Computed values

With PBE0-D3(BJ) on r²SCAN+rVV10 geometries, we obtain for the reaction Si-O + H2O → Si-OH + H-O of one molecule with one Si-O bond in amorphous SiO2 of low density (at one 1.63 Å bond picked as typical, with the attacked Si bonded to 4 O, and the leaving O to 2 Si at an angle of 136° to the bond) (remark: barely checked against measurements; the glass is a bond-switching model; probably about 0.2 eV too low, to judge by coupled cluster on molecules) a reaction barrier measured from the free molecule and the empty glass of 1.38 eV and a barrier height from the molecule's lowest-energy configuration adjacent to the bond of 1.43 eV.
Calculations on the reaction HfCp(NMe2)3 → Hf(C5H5)(NMe2)2* + NMe2* (HfCp(NMe2)3 = (cyclopentadienyl)tris(dimethylamido)hafnium) at a full inhibitor layer of 3-hexyne (bound by hexyne → C6H9* + ½ H2; 3.4 per nm²) on clean (110) surface of tungsten (in-plane cell area 1.48 nm²) with r²SCAN+rVV10 (remark: not checked against measurements; from a constrained structure, not a true saddle; the inhibitors move aside, over an unknown barrier) yield a transition-state energy relative to the separated reactants of 4.00 eV, an Ea from the adsorbed state of 4.82 eV and an increase in TS energy caused by the inhibitor, relative to the uninhibited surface, each at its best site of 6.96 eV.
With rev-vdW-DF2 on r²SCAN+rVV10 geometries, we obtain for the reaction Si-O + H2O → Si-OH + H-O of one molecule with one Si-O bond in amorphous Si2N2O (at one 1.64 Å bond picked as typical, with the attacked Si bonded to 1 O and 3 N, and the leaving O to 2 Si at an angle of 114° to the bond) (remark: barely checked against measurements; a learned potential made the glass; probably about 0.2 eV too low, to judge by coupled cluster on molecules; the attacked bond doesn't fully break) a reaction barrier measured from the free molecule and the empty glass of 2.02 eV.
Calculations on the reaction RuO4 → RuO3* + O* at a full inhibitor layer of bis(dimethylamino)dimethylsilane (bound by SiMe2(NMe2)2 → SiC6H17N2* + ½ H2; 1.9 per nm²) on clean (0001) surface of ruthenium (in-plane cell area 1.57 nm²) with optB88-vdW//r²SCAN+rVV10 (remark: not checked against measurements; from a constrained structure, not a true saddle; the inhibitors move aside, over an unknown barrier) yield a transition-state energy relative to the separated reactants of -3.72 eV and an increase in TS energy caused by the inhibitor, relative to the uninhibited surface, each at its best site of 0.85 eV.
Calculations on the reaction HfCp(NMe2)3 → C11H22HfN3* + H* (by C-H scission; HfCp(NMe2)3 = (cyclopentadienyl)tris(dimethylamido)hafnium) at a full inhibitor layer of ethanol (bound by EtOH → C2H5O* + ½ H2; 4.7 per nm²), less one molecule per cell, on clean (111) surface of copper (in-plane cell area 1.48 nm²) with optB88-vdW//r²SCAN+rVV10 (remark: not checked against measurements; the inhibitors move aside, over an unknown barrier) yield a transition-state energy relative to the separated reactants of 0.33 eV, an Ea from the adsorbed state of 1.36 eV, an increase in TS energy caused by the inhibitor, relative to the uninhibited surface, each at its best site of 0.86 eV and a ΔE, separated reactants → adsorbed products of 0.11 eV.
Calculations on the reaction InMe3 → InMe2* + Me* (InMe3 = trimethylindium) on a-Al₂O₃ with a surface OH coverage of 7.2 per nm² (in-plane cell area 1.11 nm²) with HSE06-D3(BJ)//r²SCAN+rVV10 (remark: r2SCAN+rVV10 missed its lab check on barriers; one patch of a glass that a learned potential made; the slab has a lower form) yield a transition-state energy relative to the separated reactants of -0.93 eV.
Calculations on the reaction RuO4 → RuO4* (in which the surface's Si-N bond parts) at a full inhibitor layer of 1,2,4-triazole (bound by triazole + NH2* → C2H2N3* + NH3; 3.4 per nm²), less one molecule per cell, on a-Si₃N₄ surface bearing 4.3 NH₂ groups and 4.3 NH groups per nm² (in-plane cell area 1.16 nm²) with HSE06-D3(BJ)//r²SCAN+rVV10 (remark: not checked against measurements; from a constrained structure, not a true saddle; its edge-sharing tetrahedra may be unusually reactive; one patch of a glass that a learned potential made; the slab has a lower form) yield a transition-state energy relative to the separated reactants of 2.25 eV, an Ea from the adsorbed state of 2.87 eV and an increase in TS energy caused by the inhibitor, relative to the uninhibited surface, each at its best site of 1.69 eV.
Calculations on the reaction [C6H6N]* + Ru(tmm)(CO)3 → [C6H6N]Ru(tmm)(CO)2* + CO (Ru(tmm)(CO)3 = tricarbonyl(trimethylenemethane)ruthenium) at a full inhibitor layer of aniline (bound by aniline + OH* → C6H6N* + H2O; 4.2 per nm²) on a-HfO₂ with a surface OH coverage of 6.7 per nm² (in-plane cell area 1.19 nm²) with r²SCAN+rVV10 (remark: not checked against measurements; from a constrained structure, not a true saddle; one patch of a glass that a learned potential made) yield a transition-state energy relative to the separated reactants of 3.83 eV and an Ea from the adsorbed state of 4.32 eV.
With optB88-vdW//r²SCAN+rVV10, we obtain for the reaction MoCl5 → MoCl4* + Cl* at a full inhibitor layer of trimethoxy(propyl)silane (bound by Si(nPr)(OMe)3 → SiC5H13O2* + CH2O* + ½ H2; 2.0 per nm²), less one molecule per cell, on bare Mo(110) (1.54 nm² cell) (remark: not checked against measurements; its electronic state is in doubt) a transition-state energy relative to the separated reactants of -6.36 eV, an Ea from the adsorbed state of 0.34 eV and a ΔE, separated reactants → adsorbed products of -6.56 eV.
With r²SCAN+rVV10, we obtain for the reaction Ru(tmm)(CO)3 → C7H5O3Ru* + H* (by C-H scission, and then H2O leaves to the gas; Ru(tmm)(CO)3 = tricarbonyl(trimethylenemethane)ruthenium) at a full inhibitor layer of acetylacetone (enol) (bound by Hacac + OH* → C5H7O2* + H2O; 2.8 per nm²) on wurtzite CoO(0001) with 5.7 bridging OH per nm² (a model of cobalt's native oxide) (1.40 nm² cell) (remark: not checked against measurements) a transition-state energy relative to the separated reactants of 1.49 eV, an Ea from the adsorbed state of 2.08 eV, an increase in TS energy caused by the inhibitor, relative to the uninhibited surface, each at its best site of 1.26 eV, a ΔE, separated reactants → adsorbed products of 1.29 eV and an overall reaction energy, separated reactants to separated products of 2.49 eV.
With rev-vdW-DF2//r²SCAN+rVV10, we obtain for the reaction MoCl5 → MoCl4* + Cl* at a full inhibitor layer of benzenethiol (bound by PhSH → C6H5S* + ½ H2; 2.8 per nm²), less one molecule per cell, on bare TiN(100) (1.78 nm² cell) (remark: not checked against measurements; an unconfirmed saddle; the inhibitors move aside, over an unknown barrier) a transition-state energy relative to the separated reactants of -3.71 eV, an Ea from the adsorbed state of 1.08 eV and an increase in TS energy caused by the inhibitor, relative to the uninhibited surface, each at its best site of 1.12 eV.
With PBE0-D3(BJ) on r²SCAN+rVV10 geometries, we obtain for the reaction Zr-O + H2 → Zr-H + H-O of one molecule with one Zr-O bond in ZrO₂ (amorphous) (one representative bond, d(Zr–O) = 2.02 Å, forming ∠Zr–O–Zr = 107° and 145°, attacked Zr bound to 7 O, leaving O to 3 Zr) (remark: barely checked against measurements; a learned potential made the glass; other bonds change too; probably about 0.2 eV too low, to judge by coupled cluster on molecules; the search is unsure in glasses with a metal; the attacked bond doesn't fully break) a reaction barrier measured from the free molecule and the empty glass of 2.01 eV.
With r²SCAN+rVV10, we obtain for the reaction AsH3(g) → AsH2* + H* (dissociative adsorption; AsH2 goes to the Si atom and H to the Sb atom) at the two atoms of one dimer (bare Si and bare Sb) on bare silicon (001) wafer surface, 2×1 reconstructed (in-plane supercell area 2.36 nm²) (remark: this method missed its lab check on barriers; a barrierless path may exist; a lower path may exist) a transition-state energy relative to the separated reactants of 0.28 eV and a barrier for the reverse reaction of 1.02 eV.